Simulation summary

When CdZnPb2As4 (I-4) is calculated with PBEsol, the electronic density of states near the Fermi level (within about 0.2 eV) is 0.081 states/eV per atom, the shear modulus (VRH average) is 21.96 GPa, the aggregate Young's modulus Y (VRH) is 57.75 GPa, the c11 is 69.31 GPa, the c12 is 43.12 GPa and the c13 is 42.57 GPa.
We ran BEEF-vdW on SrMgAl3 (I-4m2) and found that its electronic density of states near the Fermi level (within about 0.2 eV) is 0.271 states/eV per atom.
We ran PBEsol on Pd2Ta (Immm, No. 71) ((001) in-plane biaxial strain of +2.4%) (remark: doubtful: the average over energy may be far from the value at the Fermi level itself, and can even change the other way) and found that its electronic density of states near the Fermi level (within about 0.2 eV) is 0.612 states/eV per atom.
When CoBi2O6 (P-31m) (+2.4% uniaxial strain along [0001]) is calculated with LDA+U, the electronic density of states near the Fermi level (within about 0.2 eV) is 0.186 states/eV per atom, the DOS spin polarization near EF is -94.23 % and the maximum local spin moment is 2.668 μ_B.
When ScS (P-6m2) (on the lattice of ScSe) is calculated with PBEsol, the electronic density of states near the Fermi level (within about 0.2 eV) is 1.450 states/eV per atom, the average Fermi velocity is 2.087 10⁵ m/s, the direction-averaged Drude plasma frequency is 3.560 eV, the intraband plasma frequency ωp (E ∥ ab) is 3.714 eV, the unscreened plasma frequency along c is 3.231 eV and the ρ0λ averaged over transport directions is 10.20 10⁻¹⁶ Ω m².
When PdPt5Ag2 (Immm) (-1.6% uniaxial strain along [001]) is calculated with WC, the electronic density of states near the Fermi level (within about 0.2 eV) is 0.978 states/eV per atom.
When ordered Hf0.5Ti0.5Se2 (P2/m, No. 10) (biaxially strained by +2% in the (100) plane, cell otherwise fixed) is calculated with rVV10, the electronic density of states near the Fermi level (within about 0.2 eV) is 0.219 states/eV per atom, the ΔE vs. the undeformed cell is 7.452 meV/atom and the average in-plane normal stress (+ tensile, − compressive) is 2.433 GPa.
We ran PBEsol on BiTiS2 (P-6m2, No. 187) and found that its electronic density of states near the Fermi level (within about 0.2 eV) is 0.657 states/eV per atom, its average Fermi velocity is 4.369 10⁵ m/s, its DOS spin polarization near EF is -3.73 % and its maximum local spin moment is 0.247 μ_B.
When orthorhombic Cu3Ge (-0.5% [001] uniaxial strain) is calculated with r2SCAN+D3(BJ)-ATM, the electronic density of states near the Fermi level (within about 0.2 eV) is 0.260 states/eV per atom, the ΔE vs. the undeformed cell is 0.054 meV/atom and the axial stress under uniaxial loading (tensile positive) is -0.533 GPa.
When Al3Co2Cu (P4/mmm, No. 123) (using the AgCo2Al3 cell parameters) is calculated with HSE06, the electronic density of states near the Fermi level (within about 0.2 eV) is 0.280 states/eV per atom.
We ran PBEsol on WK2OCl5 (I4mm, No. 107) and found that its electronic density of states near the Fermi level (within about 0.2 eV) is 0.389 states/eV per atom.
When CdIrSr2 (Cm, No. 8) ((001) in-plane biaxial strain of +1.5%) is calculated with PBEsol, the electronic density of states near the Fermi level (within about 0.2 eV) is 0.699 states/eV per atom, the average Fermi velocity is 3.911 10⁵ m/s, the ΔE vs. the undeformed cell is 4.991 meV/atom and the average in-plane normal stress (+ tensile, − compressive) is 1.516 GPa.
When L10 IrV ([110], [001] shear strain component = +5.4%) is calculated with TASK, the electronic density of states near the Fermi level (within about 0.2 eV) is 1.010 states/eV per atom and the average Fermi velocity is 4.615 10⁵ m/s.
When TiRu2AgAl2 (Cmmm) (on the lattice of TiRu2RhAl2) is calculated with r2SCAN, the electronic density of states near the Fermi level (within about 0.2 eV) is 0.527 states/eV per atom, the direction-averaged Drude plasma frequency is 4.442 eV and the ρ0λ averaged over transport directions is 11.51 10⁻¹⁶ Ω m².
When AlW4Ge (I422, No. 97) is calculated with PBEsol, the electronic density of states near the Fermi level (within about 0.2 eV) is 0.625 states/eV per atom, the shear modulus (VRH average) is 107.1 GPa, the aggregate Young's modulus Y (VRH) is 282.4 GPa, the c11 is 378.3 GPa, the c12 is 225.7 GPa and the c13 is 181.8 GPa.
When PbCdS2 (P4/mmm, No. 123) is calculated with PBEsol, the electronic density of states near the Fermi level (within about 0.2 eV) is 0.156 states/eV per atom and the average Fermi velocity is 6.385 10⁵ m/s.